Simulation summary

PBE0-D3(BJ)/SMD//B3LYP-D4 with no outer waters predicts that the aqueous equilibrium [SiO2(OH)2]²⁻ + C6H5NO2 ⇌ [SiO2(C6H4NO2)(OH)]²⁻ + H2O (ligand, in any protonation state: picolinate) (remark: not checked against measurements, and ωB97M-V/SMD's mean absolute error on binding constants is 8.1 log units) has a log10 of the equilibrium constant at 25 °C of -3.9.

ωB97M-V/SMD//B3LYP-D4 with 12 explicit outer waters gives the aqueous equilibrium [TiCl(OH)(H2O)4]²⁺ + Cl⁻ + H⁺ ⇌ [TiCl2(H2O)4]²⁺ + H2O (remark: not checked against measurements, and ωB97M-V/SMD's mean absolute error on binding constants is 1.8 log units) a log10 of the equilibrium constant at 25 °C of -13.2 and a standard Gibbs energy of reaction at 25 °C of 75.1 kJ/mol.

r2SCAN-D4/SMD//B3LYP-D4 with no outer waters gives the aqueous ligand substitution [CrO2(OH)2] + H2O2 → [CrO2(O2)(H2O)] + H2O (ligand, in any protonation state: peroxide) (remark: not checked against measurements, and ωB97M-V/SMD's mean absolute error on binding constants is 8.1 log units) a log10 of the equilibrium constant at 25 °C of 3.0.

LC-ωPBE-D3(BJ)/SMD//B3LYP-D4 with no outer waters predicts that the aqueous ligand substitution [MoO2(C3H3O4)(OH)(H2O)] + C3H4O4 → [MoO2(C3H3O4)2(H2O)] + H2O (ligand, in any protonation state: malonate) (remark: not checked against measurements, and ωB97M-V/SMD's mean absolute error on binding constants is 8.1 log units) has a log10 of the equilibrium constant at 25 °C of -1.3.

ωB97M-V/SMD//B3LYP-D4 with no outer waters predicts that the aqueous ligand substitution [MoO(O2)2(H2O)2] + H2O2 → [MoO(H2O2)(O2)2(H2O)] + H2O (ligand, in any protonation state: peroxide) (remark: not checked against measurements, and ωB97M-V/SMD's mean absolute error on binding constants is 8.1 log units) has a log10 of the equilibrium constant at 25 °C of -3.1 and a standard Gibbs energy of reaction at 25 °C of 17.8 kJ/mol.

ωB97M-V/SMD//B3LYP-D4 with no outer waters gives the aqueous ligand substitution [WO2F(OH)(H2O)2] + HF → [WO2F2(H2O)2] + H2O (remark: not checked against measurements, and ωB97M-V/SMD's mean absolute error on binding constants is 8.1 log units) a log10 of the equilibrium constant at 25 °C of 5.4 and a standard Gibbs energy of reaction at 25 °C of -30.8 kJ/mol.

ωB97M-V/SMD//B3LYP-D4 with 12 explicit outer waters plus a DLPNO-CCSD(T) correction found without them predicts that the formation of [SnCl2(OH)2(H2O)2] and H2O from [SnCl(OH)3(H2O)2], Cl⁻ and H⁺ in aqueous solution (remark: not checked against measurements, and ωB97M-V/SMD's mean absolute error on binding constants is 1.8 log units) has a log10 of the equilibrium constant at 25 °C of 1.8.

PBE0-D3(BJ)/SMD//B3LYP-D4 with 12 explicit outer waters predicts that the aqueous equilibrium [TiO(H2O)5]²⁺ + Cl⁻ + H⁺ ⇌ [TiCl(OH)(H2O)4]²⁺ + H2O (remark: not checked against measurements, and ωB97M-V/SMD's mean absolute error on binding constants is 1.8 log units) has a log10 of the equilibrium constant at 25 °C of -2.9.

PBE0-D3(BJ)/SMD//B3LYP-D4 with 12 explicit outer waters predicts that the aqueous ligand substitution [MoO2(OH)2(H2O)] + C2H6O2 → [MoO2(C2H5O2)(OH)(H2O)] + H2O (ligand, in any protonation state: ethylene glycol) (remark: not checked against measurements, and ωB97M-V/SMD's mean absolute error on binding constants is 1.8 log units) has a log10 of the equilibrium constant at 25 °C of 4.9.

PBE0-D3(BJ)/SMD//B3LYP-D4 with no outer waters gives the aqueous ligand substitution [Si(OH)4] + C6H6O → [Si(C6H5O)(OH)3] + H2O (ligand, in any protonation state: phenolate) (remark: not checked against measurements, and ωB97M-V/SMD's mean absolute error on binding constants is 8.1 log units) a log10 of the equilibrium constant at 25 °C of -3.8.

ωB97M-V/SMD//B3LYP-D4 with 12 explicit outer waters plus a DLPNO-CCSD(T) correction found without them predicts that the aqueous equilibrium [TaO(OH)4(H2O)]⁻ + C6H6O2 ⇌ [TaO(C6H4O2)(OH)2(H2O)]⁻ + 2 H2O (ligand, in any protonation state: catecholate) (remark: not checked against measurements, and ωB97M-V/SMD's mean absolute error on binding constants is 1.8 log units) has a log10 of the equilibrium constant at 25 °C of 9.5.

PBE0-D3(BJ)/SMD//B3LYP-D4 with no outer waters gives the aqueous ligand substitution [SnF(OH)3(H2O)2] + HF → [SnF2(OH)2(H2O)2] + H2O (remark: not checked against measurements, and ωB97M-V/SMD's mean absolute error on binding constants is 8.1 log units) a log10 of the equilibrium constant at 25 °C of 6.5.

DLPNO-CCSD(T)/CBS//B3LYP-D4 plus ωB97M-V/SMD solvation with no outer waters gives the formation of [TiO(C4H2O4)(H2O)3] from [Ti(OH)4(H2O)2] and C4H4O4 in aqueous solution with release of 2 H2O (ligand, in any protonation state: maleate) (remark: not checked against measurements, and ωB97M-V/SMD's mean absolute error on binding constants is 8.1 log units) a log10 of the equilibrium constant at 25 °C of 14.9.

LC-ωPBE-D3(BJ)/SMD//B3LYP-D4 with no outer waters and a literature proton hydration energy gives the aqueous equilibrium [MoO3Cl]⁻ + Cl⁻ + H2O + H⁺ ⇌ [MoO2Cl2(OH)(H2O)]⁻ (remark: not checked against measurements, and ωB97M-V/SMD's mean absolute error on binding constants is 8.1 log units) a log10 of the equilibrium constant at 25 °C of 2.5.

ωB97M-V/C-PCM//B3LYP-D4 with no outer waters and a literature proton hydration energy gives the aqueous equilibrium [TaO(OH)3(H2O)2] + HSO3⁻ + H⁺ ⇌ [Ta(SO3)(OH)3(H2O)] + 2 H2O (ligand, in any protonation state: sulfite) (remark: not checked against measurements, and ωB97M-V/SMD's mean absolute error on binding constants is 8.1 log units) a log10 of the equilibrium constant at 25 °C of 10.1.

PBE0-D3(BJ)/SMD//B3LYP-D4 with no outer waters predicts that the formation of [Ge(C2H4NO2)2(OH)2] from [Ge(C2H4NO2)(OH)3(H2O)] and C2H5NO2 in aqueous solution with release of 2 H2O (ligand, in any protonation state: glycinate) (remark: not checked against measurements, and ωB97M-V/SMD's mean absolute error on binding constants is 8.1 log units) has a log10 of the equilibrium constant at 25 °C of 8.3.